Computed values

| crystal | symmetry | case | theory | remark | result |
|---|---|---|---|---|---|
| K2NaAlP2 | Ibam | - | hybrid DFT (HSE06) | - | calculated band gap 2.35 eV |
| Zn2GeSiP4 | I-4 | - | DFT (r2SCAN) | - | shear modulus 57 GPa; tensile modulus 142 GPa |
| Y4CoCu3 | Pmm2 | - | r2SCAN, from the optical spectrum | - | plasma frequency of the Drude term 3.16 eV |
| Mg5Tl3 | Cmmm | - | DFT (r2SCAN) | - | shear modulus 15 GPa; tensile modulus 41 GPa |
| Ba2SmInSe5 | Cmc21 | - | hybrid DFT (HSE06) | 4f levels left out | calculated minimum direct band gap 1.97 eV; calculated band gap with SOC 1.87 eV |
| InSb3Se6 | P21/m | (20-1) slab | r2SCAN+rVV10 | - | E_surf 0.22 J m-2 |
| La3AsS2 | Immm | - | DFT (r2SCAN) | - | minimum over directions of the phonon-limited resistivity ρ at 300 K (r2SCAN, with SOC correction if any) 17.37 μΩ·cm |
| YMoF6 | R-3 | (01-12) slab | DFT (r2SCAN) | - | IP 5.51 eV |
| ZnAlBS4 | I-4 | - | r2SCAN's bands fitted to HSE06's (with spin-orbit coupling) | - | band gap used in the calculation (HSE06 with spin-orbit coupling) 4.10 eV |
| MgZn4S5 | P3m1 | - | r2SCAN+rVV10 | - | enthalpy of formation -1.09 eV/atom |
| PbGeS2 | R3m | - | r2SCAN+rVV10 | - | enthalpy of formation -0.39 eV/atom |
| Sc4TiN5 | I4/m | - | DFT (r2SCAN) | - | difference in %R between polarizations (λ = 555 nm) 2 points |